r2SCAN with semicore states run on a-InGaZnO₄ (cooling rate 270 K/ps), O atom (bonded to 3 In and 1 Ga at 1.90 to 2.56 Å), quenched, defect-free, sample ID 2 (remark: such values missed their lab check; a learned potential made the glass) finished: NQCC C_Q for ¹⁷O = 3.60 MHz